{"compound": "monoclinic LiCoP2O7", "space_group": "No. 4", "method": "r2SCAN+U", "ΔE_hull [meV per atom]": 6, "ρ [g/cm³]": 3.13}
{"compound": "tetragonal LiUO2(PO4)·4H2O", "space_group": "No. 85", "method": "r2SCAN+rVV10", "electric field gradient V_zz at P [×10²¹ V/m²]": -0.092, "phosphorus electric field gradient (EFG) asymmetry parameter": 0.00}